Task: estimate the PBE0-D3(BJ)/SMD//B3LYP-D4 result for the aqueous cleavage of the Si-O bond of Si(C(CH3)3)(CH3)2-OSiH3 (a cluster model of a silylated oxide or low-k film) by OH⁻ (microsolvated by 3 extra waters, 1 mol/L etchant, associative route) (remark: this method missed its lab check).
Answer: Gibbs energy of the reactant complex relative to the separated reactants (25 °C) 33.6 kJ/mol, Gibbs energy of the first transition state relative to the separated reactants (Si-O forms, 25 °C) 94.8 kJ/mol, Gibbs energy of the intermediate relative to the separated reactants (adduct, 25 °C) 88.7 kJ/mol, Gibbs energy of the second transition state relative to the separated reactants (Si-O breaks, 25 °C) 99.0 kJ/mol and Gibbs energy of the product complex relative to the separated reactants (25 °C) 4.0 kJ/mol

Q: What does rev-vdW-DF2 give for Ir(CH2CHCHCH2)Cp adsorbed on Ir(211) precovered with 7.7 CO per nm² (1.82 nm² cell)?
A: The net Bader charge on the adsorbate is 0.45 e, the work function change on adsorption is -0.93 eV and the highest harmonic wavenumber of the adsorbate is 3156 cm-1.

Q: What does r2SCAN give for a Ga atom (with a share of the trapped electrons; neighbours O at 1.83, 1.94 and 1.94 Å; nearest metal Ga at 2.41 Å; 3.44 Å from the defect) at interstitial H (charge -1; as a hydroxyl; nearest metals Ga at 2.3 Å, Zn at 2.6 Å, Zn at 2.7 Å, Ga at 2.7 Å and Ga at 3.4 Å) in amorphous Ga-Zn-O with Ga:Zn = 1:5 (remark: a learned potential made the glass; metals trap two of the electrons, and in HSE06 such forms are almost never as stable as charge +1)?
A: The gain of s electrons in the atom's sphere (relative to the same atom without the defect) is 0.09.

Task: estimate the PBEsol result for iron cluster (n = 6) on a bare RuAl(110) substrate (most stable 3D or vertical isomer) (remark: its magnetic state differs between methods).
Answer: shortest Fe-Fe distance within the cluster 2.18 Å, shortest distance to a surface Ru atom 2.33 Å, net Bader charge on the cluster -0.13 e, net Hirshfeld spin moment on the cluster 10.9 μB and adhesion energy against the free cluster frozen in this shape (positive if bound) 13.34 eV

Task: estimate the r2SCAN result for an O atom (bonded to 1 In and 2 Ga; 3.16 Å from the defect) (the lower in shift of 2 such) at interstitial H (charge +1; as a hydroxyl; nearest metals Ga at 2.5 Å, In at 2.9 Å, In at 2.9 Å, Ga at 3.0 Å and Ga at 3.2 Å) in amorphous In-Ga-O with In:Ga = 1:2 (remark: not checked against measurements; a learned potential made the glass; the structure isn't a minimum in HSE06; without the cell's charged background, about 0.2 eV higher per unit of positive charge; with the core hole its sign may differ).
Answer: initial-state O 1s binding-energy shift (relative to its element's mean in the defect-free film) 0.23 eV and initial-state O 1s binding-energy shift (relative to the same atom without the defect) 0.04 eV

Task: estimate the r2SCAN+rVV10 result for a surface Mg atom (bonded to 4 O, and to F of the adsorbate; 0.1 Å below the adsorbate-free surface's top heavy atom) beside reacted hexafluorobutadiene (split into C4F5 (on Mg and O) and F (on Mg)) on bare MgO(100) (coverage 0.71 per nm²) (remark: other products may be lower).
Answer: shortest bond length Mg-O 2.01 Å, longest bond length Mg-O 2.08 Å and bond length Mg-F (to the adsorbate) 2.20 Å

Task: estimate the r2SCAN result for a Si monovacancy near the interface between Al2O3 and Si(001) (4.6 Å into the Si from interface 2, the lower (001) face of Si against Al2O3, at a site bonded to 4 Si) (remark: one site in one model; the same calculation in HSE06 missed its lab check).
Answer: effective correlation energy U (charge +1) 0.24 eV

Q: What does HSE06-D3(BJ) on r2SCAN+rVV10 geometries give for a bilayer of GaSe-type Ga2SSe (Se-Ga-Ga-S from the bottom) on GaSe-type Ga2SSe (S-Ga-Ga-Se from the bottom) in AbbA AccA stacking (anion positions in capital letters, lowest atomic plane first) (remark: not checked against measurements; sensitive to the layer spacing, which this method didn't relax)?
A: The energy relative to AbbA BaaB stacking is 96.96 meV per unit cell.

Task: estimate the PBEsol result for the band of the bend of OH bonded to two Hf (the 2nd highest in wavenumber of 3 such; one mode per cell) at the reacting site before the step O-H* + O-HfCl3* → (O)2HfCl2* + HCl (earlier: HfCl4 binds at O-H and loses Cl as HCl; one surface proton had also moved) on hydroxylated monoclinic HfO2(001), with 7.6 bridging OH per nm² (1.1 nm² cell) (remark: such values missed their lab check in r2SCAN+rVV10).
Answer: harmonic wavenumber 1018 cm-1

Q: What does HSE06 ΔSCF on r2SCAN geometries give for an In atom (neighbours O at 2.08, 2.08, 2.12, 2.13 and 2.34 Å; nearest metal In at 2.94 Å; 2.32 Å from the defect) at an O vacancy (charge +2; the missing O was bonded to 3 In; nearest metals In at 2.3 Å, In at 2.4 Å, In at 2.8 Å, In at 3.6 Å and In at 3.6 Å) in amorphous In-Ga-Zn-O (In:Ga:Zn = 4:1:1) (remark: not checked against measurements; a learned potential made the glass; includes a lasting rearrangement of the glass; without the cell's charged background, about 0.2 eV higher per unit of positive charge)?
A: The core-level In 3d binding-energy shift (relative to its element's mean in the defect-free film) is 0.63 eV.

Task: estimate the RPBE//rev-vdW-DF2 result for PH3_ads on rhodium (100) (remark: the same calculation in rev-vdW-DF2 missed its lab check).
Answer: adsorption energy (negative if bound) -1.19 eV

Q: What does r2SCAN-D4//ωB97X-D3(BJ) give for the gas-phase abstraction Mo((CH3)3CN)2Cl2 + H → Mo(CH3C(CH2)(CH3)N)((CH3)3CN)Cl2 + H2 (remark: the same calculation in ωB97M-V missed its lab check on activation energies)?
A: The activation enthalpy at 298 K (from separated reactants, doublet path) is 11.3 kJ/mol.

Q: What does rev-vdW-DF2 give for the band of the bend of OH bonded to Al (mixed with the Al-O stretch of OH bonded to Al; the higher in wavenumber of 2 such; one mode per cell) at the reacting site after the step O-H* + MoO2Cl2 → O-MoO2Cl* + HCl on AlN(10-10), with one OH on each top Al and one H on each top N (0.9 nm² cell) (remark: not checked against measurements; the product may have lower forms)?
A: The infrared intensity (per cell, field normal to the surface) is 2.4 km/mol.

Q: What does optB86b-vdW on r2SCAN geometries give for Ir migration by the vacancy mechanism in TaN (P-6m2) (on Ta's site, paired with a vacancy of Ta) (remark: not checked against measurements; activation energies built on it missed their lab check)?
A: The migration barrier (within the (001) plane) is 4.11 eV, the upper bound on the migration barrier (in all three dimensions) is 4.73 eV and the top of the highest hop in which the guest moves (above the lowest guest-vacancy pair) is 3.57 eV.

Q: What does DD-r2SCAN + one-dimensional multiphonon theory with HSE06 coupling give for an aluminum–zirconium defect pair (Al(Si)–Zr(Si)) in low quartz (O2Si) (spin magnetic moments of 1 and 0 μB in charge states 0 and -1, respectively) (remark: the pair isn't bound at some charges; from an extrapolated curve; depends on where the coupling is taken; such values missed their lab check badly, and real capture can be far faster)?
A: The direct multiphonon capture cross-section at 300 K (hole capture at charge -1) is 2.2e-17 cm².

Q: What does HSE06 give for a gallium–vacancy defect pair (Ga(Zr)–V(O)) in monoclinic O2Zr (P2_1/c) (charge -2, spin 1/2, on the O site with 3 Zr at a mean 2.09 Å, about C1 symmetry, nucleus: Zr with 7 O at 2.04 to 2.27 Å, 3.46 Å from the atom with the most spin) (remark: not checked against measurements)?
A: The quadrupole coupling eQVzz/h of ⁹¹Zr is -25.9 MHz and the field-gradient asymmetry η is 0.75.

Task: estimate the r2SCAN+rVV10 result for a bilayer of WSiGeN4 (N-Si-N-W-N-Ge-N from the bottom) on MoSi2N4 in AbBcBbA BaAcAaB stacking (bottom-up stacking notation, uppercase anions, strained into a commensurate 1×1 cell) (remark: not checked against measurements).
Answer: interlayer spacing between the facing atomic planes 2.883 Å, electrostatic potential step (vacuum above minus below) -556.7 mV, interlayer shear mode of rigid layers 23.4 cm-1, interlayer breathing mode of rigid layers 32.5 cm-1 and electron transfer from the lower layer to the upper -0.02 ×10¹² cm⁻²

Q: What does PBEsol give for isolated Ag_ad on Au(111) (biaxial tension, ε = 1.5%) (remark: the same calculation in r2SCAN+rVV10 missed its lab check on metal adatoms)?
A: The adsorption energy from the free atom (negative if bound) is -2.514 eV.

Q: What does HSE06 on r2SCAN geometries give for an O atom (bonded to 1 Ga and 2 Zn at 1.85 to 1.94 Å) in amorphous Ga-Zn-O with Ga:Zn = 1:2 (no defects, quench #5) (remark: such values missed their lab check; a learned potential made the glass)?
A: The quadrupole coupling C_Q of ¹⁷O is 4.24 MHz.

Q: What does PBEsol give for polar orthorhombic (Pca21) ZrO2 with N on 1.56% of the anion sites and F on 1.56% of the anion sites (polarization flipped uniformly in a stress-free Zr32O62NF cell, polar layers and nonpolar spacers trading roles) (remark: the same calculation in r2SCAN+rVV10 missed its lab check; real films switch at far lower fields)?
A: The intrinsic coercive field from the path's steepest slope (forward) is 10.9 MV/cm and the intrinsic coercive field from the path's steepest slope (backward) is 7.9 MV/cm.

Q: What does HISS give for N on O's site in cubic Y2O3 (Ia-3) (net spin 2 μB at charge +3 and 1 μB at charge +2) (remark: it has rearranged away from the named sites; one charge is never the lowest (negative U); such barriers missed their lab check, and real ones can be far lower)?
A: The classical capture barrier from the configuration-coordinate curves (electron capture at charge +3) is 2.41 eV and the Marcus capture barrier (electron capture at charge +3) is 1.89 eV.

Q: What does harmonic transition-state theory on r2SCAN+rVV10//rev-vdW-DF2 give for *(CH3)3CNH2 → *CH3C(CH2)(CH3)NH2 + *H on C2H5*-precovered Ru(0001), 4.9 C2H5* nm⁻² (periodic surface cell of 1.02 square nanometres) (remark: the same calculation in rev-vdW-DF2 missed its lab check on clean surfaces' barriers; the layer rearranges into a higher form than its reference, and a lower one may exist; the layer has a lower arrangement that the search missed; the search may have missed a lower arrangement of the layer; may be too fast, as any rise to the separated fragments isn't counted)?
A: The log10 of the forward rate constant in s⁻¹ (200 °C) is 6.1, the log10 of the forward rate constant in s⁻¹ (300 °C) is 7.2 and the log10 of the forward rate constant in s⁻¹ (400 °C) is 7.9.

Task: estimate the r2SCAN molecular dynamics result for one impact of a neutral 50 eV Ar atom on uncovered Cu(111) substrate (55° off normal, 0 K slab, initial line of flight 1.03 and 1.82 Å from two Cu atoms of the top layer, depth z positive into the slab from the outermost host atom) (remark: one trajectory, not a mean).
Answer: kinetic energy of the slab (at 100.5 fs) 4.97 eV, kinetic energy of the slab (at 146.4 fs) 3.36 eV and kinetic energy of the slab (at 188.2 fs) 3.41 eV

Task: estimate the transition-state theory on RPBE with r2SCAN+rVV10's prefactor result for a single F adatom on clean NiAl(110) (remark: the same calculation in r2SCAN+rVV10 missed its lab check on barriers; only a scale, as the barrier is under 3 kT).
Answer: rate per path of hopping in the easiest direction (400 °C) 1.3e+11 s⁻¹

Q: What does HISS give for an O vacancy plus N close to the interface between monoclinic-phase HfO2(001) and amorphous SiO2 (0.8 Å from interface 2 in m-HfO2) (remark: one site in one model; a lower state of another sort isn't counted; not checked against measurements)?
A: The passivation reaction energy (negative if exothermic) exchanging atoms with N2 molecules (Fermi level at mid-gap of monoclinic HfO2) is 1.62 eV and the passivation reaction energy (negative if exothermic) from NH3, releasing 3/2 H2 (Fermi level at mid-gap of monoclinic HfO2) is 2.85 eV.

Task: estimate the r2SCAN result for an antimony vacancy in GaSb-I (charge -1, atom: Ga with 3 Sb at 2.71 to 2.96 Å and 1 Ga at 2.84 Å, 2.1 Å from the defect) (remark: metastable, as the same atoms form a lower defect).
Answer: Bader charge of Ga (ground state) 0.26 e and change in the Bader charge of Ga (from the perfect crystal) -0.05 e

Q: What does PBEsol on r2SCAN geometries give for zirconium on the molybdenum site in hexagonal CMo (P-6m2) (remark: not checked against measurements)?
A: The solution energy (against bulk Zr and bulk Mo) is 0.90 eV.

Q: What does PBEsol give for the band of the bend of SnH bonded to three Si (2 modes per cell) at the reacting site after the step GeH4(g) → GeH3* + H* (at the two atoms of one dimer (bare Si and bare Sn)) on bare Si(001)-2×1 (slab model with a cell area of 2.4 nm²) (remark: the product may have lower forms)?
A: The harmonic wavenumber (intensity-weighted mean) is 443 cm-1.

Q: What does LAK on r2SCAN geometries give for a Ga atom (bonded to 5 O; 2.65 Å from the defect) at interstitial H (charge +1; as a hydroxyl; nearest metals Zn at 2.2 Å, Zn at 2.6 Å, Ga at 2.7 Å, Ga at 2.8 Å and In at 2.9 Å) in amorphous In-Ga-Zn-O (In:Ga:Zn = 1:2:1) (remark: such values missed their lab check; a learned potential made the glass)?
A: The quadrupole coupling C_Q of ⁷¹Ga is -11.9 MHz.

Q: What does HSE06 give for copper on the tin site in rutile O2Sn (net magnetization 4 μB (q = +1), 3 μB (q = 0), metastable geometry for q = 0) (remark: the spin is unsure; such values missed their lab check)?
A: The effective phonon energy (charge +1, along the +1/0 configuration coordinate) is 25 meV, the relaxation energy (charge 0, from the geometry of charge +1) is 1.07 eV, the Huang Rhys factor (charge 0, from the geometry of charge +1) is 31, the effective phonon energy (charge 0, along the +1/0 configuration coordinate) is 29 meV and the emission width at 0 K (electron capture at charge +1) is 0.48 eV.

Task: estimate the transition-state theory on HSE06-D3(BJ)//r2SCAN+rVV10 result for the reaction O-H* + Si2Cl6 → O-Si(SiCl3)Cl2* + HCl (first ligand exchange; SiCl3 = trichlorosilyl) on hydroxylated anatase TiO2(001) with 4.7 terminal OH/nm² (1.28 nm² simulation cell) (remark: r2SCAN+rVV10 missed its lab check on barriers; other bonds change too; the saddle may be that of another motion).
Answer: log10 of the rate of crossing the barrier in s⁻¹ (from the gas at 1 Torr, per free site, 100 °C) 2.5, log10 of the rate of crossing the barrier in s⁻¹ (from the gas at 1 Torr, per free site, 200 °C) 1.9, log10 of the rate of crossing the barrier in s⁻¹ (from the gas at 1 Torr, per free site, 300 °C) 1.5, log10 of the rate of crossing the barrier in s⁻¹ (from the gas at 1 Torr, per free site, 400 °C) 1.3, log10 of the rate constant of crossing the barrier in s⁻¹ (from an intermediate, 100 °C) 5.4 and log10 of the rate constant of crossing the barrier in s⁻¹ (from an intermediate, 200 °C) 7.0

Q: What does r2SCAN+rVV10 give for a single B adatom on the Pd(100) surface (remark: not checked against measurements; the slab's magnetism may be an artefact)?
A: The adsorption energy from the free atom (negative if bound) is -7.902 eV.